## Cu5Co (#10)
optB86b-vdW results
net magnetization: 0.2 μ_B/atom

## Co3Fe2V3 (#6), constrained to the Mn3Fe2Co3 lattice
DFT-PBEsol results
net magnetization: 0.0 μ_B/atom

## Sn3Pd2U (#191)
DFT-r2SCAN results
remark: not the ground state
net magnetization: 0.5 μ_B/atom

## Ni4Ir (#71)
vdW-DF2 results
net magnetization: 0.5 μ_B/atom

## Fe3Pb4 (C2/m), on the lattice of Fe3Sn4
DFT-r2SCAN results
net magnetization: 0.0 μ_B/atom

## Ru2Rh4CoCu (C222)
DFT-PBEsol results
remark: doubtful
net magnetization: 0.2 μ_B/atom

## PtCo4Mn (#10), uniaxial strain ε = +4.5% along [100]
DFT-r2SCAN results
net magnetization: 1.9 μ_B/atom

## Cu2Ni3Co (#156)
mBEEF results
net magnetization: 0.6 μ_B/atom

## Cr2MnSiSe6 (#146)
DFT-PBEsol results
net magnetization: 0.9 μ_B/atom

## RuFeCa3Se8 (#160)
v2-sregTM results
net magnetization: 0.3 μ_B/atom

## Fe3Ge2 (#166), magnetic moments in a 120° arrangement
DFT-PBEsol results
net magnetization: 0.0 μ_B/atom
observed: Fe1.5Ge (alloy, Ni2In type, P63/mmc): saturation moment per atom = 0.84 μB

## HoSe (I4/mmm), +2% uniaxial strain along [100]
DFT-r2SCAN results
net magnetization: 0.0 μ_B/atom

## TiMn2ZnO6 (#146), +0.75% (0001) biaxial strain
rMS-RPBEl results
net magnetization: 0.2 μ_B/atom

## TiFe4Zn (F-43m), -0.8% biaxial strain in the (110) plane
DFT-r2SCAN results
remark: doubtful
net magnetization: 1.1 μ_B/atom

## CrNb2TiN4 (#160)
DFT-PBEsol results
net magnetization: 0.2 μ_B/atom

## TiIrCoRu (F-43m)
DFT-PBEsol results
net magnetization: 0.7 μ_B/atom

## CuNaKRbF6 (#216)
DFT-PBEsol results
net magnetization: 0.2 μ_B/atom

## CrSiO3 (#51), two-up, one-down spin sequence
rev-vdW-DF2 results
net magnetization: 0.3 μ_B/atom

## VCrFe4 (F-43m)
DFT-r2SCAN results
remark: doubtful
net magnetization: 1.9 μ_B/atom

## NiLaO2 (#166)
MGGAC results
net magnetization: 0.3 μ_B/atom

## Au4V (#12), +2% (100) biaxial strain
DFT-r2SCAN results
net magnetization: 0.0 μ_B/atom
observed: unstrained Au4V (I4/m): saturation moment per atom = 0.2 μB (approximate, one of several experimental values)

## Ni5Co (#38)
HSE03 results
net magnetization: 1.0 μ_B/atom

## CdPt2Cr (#123), uniaxial strain ε = -2.4% along [110]
DFT-HSE06 results
net magnetization: 0.0 μ_B/atom

## Rh3Mn2In (#123), uniaxial strain ε = +1.6% along [001]
LDA (VWN) results
net magnetization: 1.4 μ_B/atom

## V2Se3Te (#160)
DFT (LDA) results
net magnetization: 0.3 μ_B/atom

## half-Heusler BiPtTb
LDA (VWN) results
net magnetization: 2.0 μ_B/atom

## Ru4Ag3InCo2 (#38)
DFT-HSE06 results
net magnetization: 1.2 μ_B/atom

## CrAsSe4 (#12), ↑↑ spin arrangement
HSEsol results
net magnetization: 0.3 μ_B/atom

## AlPt3Mn2 (#99)
DFT (LDA) results
net magnetization: 1.2 μ_B/atom

## PbFe7 (#139)
MS0 results
net magnetization: 2.2 μ_B/atom

## Al3Np (#221), +4.5% [110] uniaxial strain, lateral dimensions fixed
LDA+SOC results
remark: not the ground state
net magnetization: 0.8 μ_B/atom

## AgCuPd6Fe2 (#8)
PBEsol+SOC results
net magnetization: 0.7 μ_B/atom